With HSE06 (on a learned potential's structures, which DFT didn't relax again where its forces were small, with any size correction from that potential's own relaxations, and in HSE06's lattice), we obtain for GaVSiO5 (No. 62) (ion: H, by: interstitial, directions: 1) a hydrogen interstitial migration energy along the most favorable pathway (HSE06) of 0.18 eV.

With a search for hops corrected in HSE06 (with a learned potential, which alone relaxed some or all structures), we obtain for cubic Na2WO4 (ion: H, by: interstitial, directions: 1) a hydrogen interstitial migration energy along the most favorable pathway (HSE06) of 0.21 eV.

With a search for hops corrected in HSE06 (with a learned potential, which alone relaxed some or all structures), we obtain for MnWO4 (Cmcm) (ion: H, by: interstitial, directions: 1) a hydrogen interstitial migration energy along the most favorable pathway (HSE06) of 0.06 eV.

Calculations on Ca2FeGaO5 (Pnma) with HSE06 (on a learned potential's structures, which DFT didn't relax again where its forces were small, with any size correction from that potential's own relaxations, and in HSE06's lattice) yield a hydrogen interstitial migration energy along the most favorable pathway (HSE06) of 0.37 eV.